First-principles data

## PbCdTe<sub>2</sub> in R3m
vdW-DF-cx results
direction-averaged hole mass m<sub>h</sub> (harmonic mean): 0.386 m_e

## Ni<sub>2</sub>Cu<sub>3</sub> in C2/m, (100) facet, 7.2 Å thick film
DFT-LDA results
remark: doubtful
workfunction: 4.9 eV

## ThSiO4 in I41/amd
HSEsol results
calculated electronic band gap: 6.8 eV

## HfCoSi in F-43m, (110) surface, 10.2 Å film
PET-OMat-S (machine-learned potential) results
surface formation energy: 1.6 J/m^2